{"formula": "h-boron nitride", "case": "boron on the nitrogen site, at the measured lattice, charge -1, spin 1/2, about C3v symmetry, nucleus: B with 2 N at 1.46 Å and 1 B at 1.57 Å, 1.57 Å from the atom with the most spin, mean of 3 alike", "xc": "PBEsol on HSE06 geometries", "isotropic ¹¹B hyperfine coupling constant [MHz]": -10.6, "dipolar hyperfine coupling T of ¹¹B (A∥ = a_iso + 2T) [MHz]": 5.55, "e²qQ/h for ¹¹B [MHz]": 4.17, "Voronoi spin population of the atom [electrons]": 0.096}
{"formula": "wurtzite GaN", "sg": "P63mc", "case": "B on Ga's site next to Mn on Ga's site, charge +2, spin 1, about Cs symmetry, nucleus: B with 3 N at 1.53 Å, part of the defect, 3.64 Å from the atom with the most spin", "xc": "PBEsol on HSE06 geometries", "isotropic ¹¹B hyperfine coupling constant [MHz]": -0.12, "dipolar hyperfine coupling T of ¹¹B (A∥ = a_iso + 2T) [MHz]": 0.51, "e²qQ/h for ¹¹B [MHz]": 3.32, "Voronoi spin population of the atom [electrons]": 0.003}